Simulation summary

Compound; Symmetry; Functional; 400–700 nm absorption cross section per volume of a sphere in water in the small-particle limit [μm²/μm³]; 700–1350 nm absorption cross section per volume of a sphere in water in the small-particle limit [μm²/μm³]
Rh₉La₂B₆; P6/mmm, hexagonal; r2SCAN; 16; 5.9
Rh₄Mg₄Ca₅; I4/m, tetragonal; r2SCAN; 22; 5.8